* face-centered cubic Ir, V_Ir-Cr_Ir pair, at the global minimum of its migration energy profile: DFT-PBEsol (remark: a rival form or path lies close; this method missed its lab check) lowest principal value of the elastic dipole (positive if it expands the crystal) -19.2 eV, middle principal value of the elastic dipole (positive if it expands the crystal) -19.2 eV, highest principal value of the elastic dipole (positive if it expands the crystal) -18.6 eV